First-principles data

W, diffusion of interstitial helium, path: the lowest for long-range travel; GGA-PBEsol; migration energy 0.08 eV
Ti5Si3 [P63/mcm], Pt migration by the vacancy mechanism, on Ti's site, paired with a vacancy of Ti; optB86b-vdW on r2SCAN geometries (remark: not checked against measurements; a lower electronic state may exist; activation energies built on it missed their lab check); activation energy for migration in the [001] direction 2.74 eV; E_m (3D), upper bound 2.93 eV; E_saddle,max (solute hops) − E_min (solute–vacancy pair) 2.24 eV
PdSi [Pnma], paired Pd and Si vacancies; RPBE (remark: the same calculation in r2SCAN missed its lab check on diffusion in compounds; a lower path may exist); energy barrier for migration in the a direction, E_m 0.84 eV; E_a for diffusion ∥ a, including the formation energy, stoichiometric material at 300 °C 2.20 eV; b-axis migration barrier 0.75 eV; E_f + E_m for diffusion along [010], stoichiometric crystal at 300 °C 2.11 eV; E_m along c 0.84 eV; c-axis diffusion activation energy Q, E_f + E_m, stoichiometric composition at 300 °C 2.20 eV
CuAl2 [I4/mcm], paired Cu and Al vacancies; GGA-PBEsol (remark: the same calculation in r2SCAN missed its lab check on diffusion in compounds; a lower path may exist); E_m in the basal plane 0.75 eV; E_a for diffusion in the a–b plane, formation energy included, stoichiometric material at 300 °C 2.88 eV
4H-SiC [P63mc], Li migration by the interstitial mechanism, path: the lowest for long-range travel within one plane, charge +1; GGA-PBEsol (remark: not checked against measurements); migration energy 1.92 eV
NiSi [Pnma], diffusion of interstitial iron, cell setting with b < a < c; r²SCAN (remark: not checked against measurements); activation energy for migration in the [010] direction 2.35 eV; in-plane migration barrier, (100) plane 2.59 eV; activation energy for migration in three dimensions 2.76 eV; formation energy of the highest transition state for Fe migration, referenced to bulk Fe 3.64 eV; energy of the true interstitial relative to the lowest-energy configuration, in which it occupies a host site 0.82 eV; migration barrier for purely interstitial diffusion, without occupying a host lattice site 1.94 eV
Al2Sc [Fd-3m], scandium monovacancy; r²SCAN (remark: this method missed its lab check on diffusion in compounds); migration energy 0.94 eV; Q (formation plus migration), stoichiometric crystal at 300 °C 2.94 eV
Ti [P63/mmc], W migration by the vacancy mechanism, on Ti's site, paired with a vacancy of Ti; PBEsol on r2SCAN geometries (remark: not checked against measurements; a lower path may be missing); in-plane migration barrier, (001) plane 0.55 eV; E_m (3D), upper bound 0.59 eV; E_saddle,max (solute hops) − E_min (solute–vacancy pair) 0.55 eV
WC [P-6m2], Ag migration by the vacancy mechanism, on C's site, paired with a vacancy of C; PBEsol on r2SCAN geometries (remark: not checked against measurements; an upper bound; activation energies built on it missed their lab check); in-plane migration barrier, (001) plane 3.47 eV; E_m (3D), upper bound 5.10 eV; E_saddle,max (solute hops) − E_min (solute–vacancy pair) 1.63 eV
Al3Nb [I4/mmm], Nb vacancy, D022 structure; r²SCAN (remark: this method missed its lab check on diffusion in compounds; a lower path may exist); E_m in the basal plane 4.62 eV; E_a for diffusion in the a–b plane, formation energy included, stoichiometric material at 300 °C 6.49 eV
Y adatom on Al-terminated D019 Al3Y(10-11), ideal bulk truncation, energetically most favorable termination; r²SCAN (remark: this method missed its lab check on pure metals' adatoms; its lowest form is Y on Al's site plus Al adatom; uses lower magnetic states in which it wasn't relaxed; this ideal face wouldn't be stable in equilibrium); migration energy barrier in the [010] direction 0.74 eV; total activation energy of diffusion (E_form + E_mig) in the [010] direction, stoichiometric crystal at 300 °C 2.21 eV; diffusion barrier along [010] measured from the lowest-energy metastable state on the pathway 0.35 eV
TiB2 [P6/mmm], Si migration by the vacancy mechanism, on Ti's site, paired with a vacancy of Ti; optB86b-vdW on r2SCAN geometries (remark: not checked against measurements; an upper bound; activation energies built on it missed their lab check); in-plane migration barrier, (001) plane 4.79 eV; E_m (3D), upper bound 8.91 eV; E_saddle,max (solute hops) − E_min (solute–vacancy pair) 0.19 eV
Si adatom on the Y-terminated YSi(010) surface (CrB structure), ideal bulk truncation, energetically most favorable termination; r²SCAN (remark: this method missed its lab check on pure metals' adatoms; this ideal face wouldn't be stable in equilibrium); migration energy barrier in the [001] direction 1.50 eV; E_m⊥, migration barrier perpendicular to the [001] direction 2.59 eV
Ta2Si [I4/mcm], native tantalum interstitial; GGA-PBEsol (remark: the same calculation in r2SCAN missed its lab check on diffusion in compounds; its lowest form is Ta on Si's site plus Si interstitial); E_m in the basal plane 1.35 eV; E_a for diffusion in the a–b plane, formation energy included, stoichiometric material at 300 °C 8.47 eV; in-plane (basal) migration barrier E_m (reference: lowest metastable intermediate on the path) 0.70 eV; E_m along c 1.30 eV; c-axis diffusion activation energy Q, E_f + E_m, stoichiometric composition at 300 °C 8.42 eV; diffusion barrier along [001] with the lowest metastable state along the pathway as the energy zero 0.65 eV
single Al vacancy on Al3Hf(112) (D0_22 phase, Al termination), topmost atoms moved to the most favorable positions found, as-cut periodicity retained; GGA-PBEsol (remark: the same calculation in r2SCAN missed its lab check on pure metals' adatoms; its lowest form is Hf vacancy plus Hf on Al's site); migration energy barrier in the [11-1] direction 1.86 eV; total activation energy of diffusion (E_form + E_mig) in the [11-1] direction, stoichiometric crystal at 300 °C 2.85 eV; diffusion barrier along [11-1] measured from the lowest-energy metastable state on the pathway 1.44 eV; E_m⊥, migration barrier perpendicular to the [11-1] direction 0.91 eV; activation energy Q for diffusion transverse to [11-1], formation plus migration, at exact stoichiometry and 300 °C 1.90 eV; migration energy barrier E_m across [11-1] with respect to the path's lowest metastable configuration 0.50 eV
Pt, diffusion of interstitial boron, path: the lowest for long-range travel; GGA-PBEsol; migration energy 1.34 eV
TiN [Fm-3m], diffusion of interstitial silver; r²SCAN (remark: not checked against measurements); activation energy for migration in three dimensions 0.61 eV; formation energy of the highest transition state for Ag migration, referenced to bulk Ag 13.27 eV
diffusion of the Ir self-interstitial along the coincidence interface of IrAl(110) with Ta-terminated WC-type TaN(0001), 9:16 coincidence cell, rotation angle 5.9°, TaN strained by -0.4% and -4.2%; RPBE (remark: the same calculation in r2SCAN missed its lab check; an idealized interface; a path might leave an antisite behind; may depend on the cell's width); energy barrier to migration along [001] 1.46 eV; energy barrier to migration along [1-10] 1.46 eV; migration barrier along the easiest direction, referenced to bulk 0.89 eV; migration barrier in the easiest direction minus the bulk's, plus the segregation energy -2.53 eV
Si, diffusion of interstitial nitrogen, path: the lowest for long-range travel, charge -1; GGA-PBEsol; migration energy 0.14 eV
fcc Ir [Fm-3m], Zn migration by the vacancy mechanism, path: the lowest for long-range travel, on Ir's site, paired with a vacancy of Ir; GGA-PBEsol; migration energy 2.54 eV
monoclinic HfO2 [P2_1/c], diffusion of interstitial helium, path: the lowest for long-range travel within one plane, charge 0; GGA-PBEsol (remark: not checked against measurements); migration energy 1.67 eV; migration volume (positive if pressure raises the barrier) 4.6 Å³; dE_m/dε for in-plane biaxial strain, (001) plane (ε > 0 in tension) -97 meV/%; change in migration barrier per unit tensile strain, uniaxial stress along [100] -46 meV/%
diffusion of the Al self-interstitial along the Σ7 (321)[-111] symmetric tilt grain boundary in CsCl-type RuAl; r²SCAN (remark: not checked against measurements; a path might leave an antisite behind; may depend on the cell's width); energy barrier to migration along [1-45] 2.34 eV
Mo, diffusion of the Ti_Mo-V_Mo complex, path: the lowest for long-range travel; r²SCAN; migration energy 1.48 eV
hexagonal La2O3, diffusion of interstitial hafnium, path: the lowest for long-range travel within one plane, charge +4; HSE (remark: not checked against measurements); migration energy 1.57 eV; migration volume (positive if pressure raises the barrier) 6.1 Å³; dE_m/dε for in-plane biaxial strain, (001) plane (ε > 0 in tension) -76 meV/%; minimum strain derivative of the migration barrier over orientations, uniaxial stress along [100] (tensile strain positive) -78 meV/%; upper limit over orientations of the slope of hopping barrier versus tensile strain, uniaxial loading along [100] 38 meV/%
Si adatom on the Si-terminated (021) surface of C49 TiSi2, unreconstructed surface; r²SCAN (remark: this method missed its lab check on pure metals' adatoms; a lower path may exist; another, rearranged cut of this plane is lower; this ideal face wouldn't be stable in equilibrium); E_m⊥, migration barrier perpendicular to the [100] direction 1.12 eV
beta-Ga2O3 [C2/m], diffusion of interstitial fluorine, path: the lowest for long-range travel along one line, charge -1; HSE (remark: not checked against measurements); migration energy 0.53 eV; migration volume (positive if pressure raises the barrier) -2.1 Å³; dE_m/dε for in-plane biaxial strain, (001) plane (ε > 0 in tension) 30 meV/%; change in migration barrier per unit tensile strain, uniaxial stress along [100] 66 meV/%
GaP, diffusion of interstitial chlorine, path: the lowest for long-range travel, charge +1; GGA-PBEsol (remark: not checked against measurements); migration energy 1.02 eV
Ta2N [P-31m], Cu migration by the interstitial mechanism; RPBE on r2SCAN geometries (remark: not checked against measurements); in-plane migration barrier, (001) plane 1.73 eV; activation energy for migration in three dimensions 2.98 eV; formation energy of the highest transition state for Cu migration, referenced to bulk Cu 6.12 eV
Si2N2O [Cmc2_1], diffusion of interstitial hydrogen, path: the lowest for long-range travel along one line, charge -1; HSE (remark: not checked against measurements); migration energy 0.94 eV
Ta [Im-3m], diffusion of the Al_Ta-V_Ta complex, path: the lowest for long-range travel; GGA-PBEsol; migration energy 0.79 eV
Ti2N [P4_2/mnm], vacancy-assisted molybdenum migration, occupying the Ti lattice site, associated with a missing Ti atom; PBEsol on r2SCAN geometries (remark: not checked against measurements; activation energies built on it missed their lab check); activation energy for migration in three dimensions 3.25 eV; E_saddle,max (solute hops) − E_min (solute–vacancy pair) 3.25 eV
diffusion of the Mo self-interstitial in bulk tetragonal MoSi2; RPBE+D4 (remark: the same calculation in r2SCAN missed its lab check); E_m 1.33 eV